With r2SCAN, we obtain for AlZn2 (C2/c) an average volume per atom of 15.3 Å³ per atom.